First-principles data

compound	symmetry	case	functional	result
NiCN2	Cmcm, no. 63	-	PBEsol+DMFT	largest long-lived d-shell local moment in the paramagnetic state 1.698 μ_B; maximum instantaneous local moment of a d shell 1.788 μ_B
MgV3Fe8	R3m, no. 160	-	PBEsol+DMFT	largest long-lived d-shell local moment in the paramagnetic state 1.039 μ_B; maximum instantaneous local moment of a d shell 2.126 μ_B; mass enhancement factor 2.381
Hf2Mn3Ga	R-3m, no. 166	-	PBEsol+DMFT	largest long-lived d-shell local moment in the paramagnetic state 0.740 μ_B; maximum instantaneous local moment of a d shell 2.150 μ_B; mass enhancement factor 1.698
MnCo5	Cmmm	-	PBEsol+DMFT	largest long-lived d-shell local moment in the paramagnetic state 2.291 μ_B; maximum instantaneous local moment of a d shell 2.908 μ_B
Ir12Co2Ni	I4/m, no. 87	-	PBEsol+DMFT	largest long-lived d-shell local moment in the paramagnetic state 0.627 μ_B; maximum instantaneous local moment of a d shell 1.604 μ_B; mass enhancement factor 1.311
Co2In	P63/mmc, no. 194	-	PBEsol+DMFT	largest long-lived d-shell local moment in the paramagnetic state 1.388 μ_B; maximum instantaneous local moment of a d shell 1.767 μ_B; mass enhancement factor 4.640
Sc4CoCu3	P4/mmm, no. 123	-3.6% biaxial (001) strain at constant perpendicular cell length	PBEsol+DMFT	largest long-lived d-shell local moment in the paramagnetic state 0.232 μ_B; maximum instantaneous local moment of a d shell 1.395 μ_B; mass enhancement factor 1.149
FeCo3Pt2Ni2	P-4m2	at 4 GPa	PBEsol+DMFT	largest long-lived d-shell local moment in the paramagnetic state 2.432 μ_B; maximum instantaneous local moment of a d shell 2.709 μ_B
ZrFe6Ge4Si2	P6/mmm, no. 191	-	PBEsol+DMFT	largest long-lived d-shell local moment in the paramagnetic state 0.930 μ_B; maximum instantaneous local moment of a d shell 1.896 μ_B; mass enhancement factor 2.252
antiperovskite Co4N	-	-	PBEsol+DMFT	largest long-lived d-shell local moment in the paramagnetic state 1.683 μ_B; maximum instantaneous local moment of a d shell 1.897 μ_B
VPtSe4	C2/m, no. 12	lattice fixed to that of MnPtSe4	PBEsol+DMFT	largest long-lived d-shell local moment in the paramagnetic state 1.619 μ_B; maximum instantaneous local moment of a d shell 2.309 μ_B; mass enhancement factor 2.959
SrLaVO4	I4mm	-	PBEsol+DMFT	largest long-lived d-shell local moment in the paramagnetic state 1.870 μ_B; maximum instantaneous local moment of a d shell 2.126 μ_B
ReMoSe4	Cmm2	-	PBEsol+DMFT	largest long-lived d-shell local moment in the paramagnetic state 0.095 μ_B; maximum instantaneous local moment of a d shell 1.763 μ_B; mass enhancement factor 1.042
Mn2Fe3Al4	P-3m1, no. 164	-	PBEsol+DMFT	largest long-lived d-shell local moment in the paramagnetic state 1.877 μ_B; maximum instantaneous local moment of a d shell 2.521 μ_B; mass enhancement factor 3.424
Co4Pd3Ru	Immm, no. 71	-	PBEsol+DMFT	largest long-lived d-shell local moment in the paramagnetic state 1.541 μ_B; maximum instantaneous local moment of a d shell 1.862 μ_B; mass enhancement factor 4.206
Ni2TeSe3	C2/m, no. 12	-	PBEsol+DMFT	largest long-lived d-shell local moment in the paramagnetic state 0.096 μ_B; maximum instantaneous local moment of a d shell 1.066 μ_B; mass enhancement factor 1.164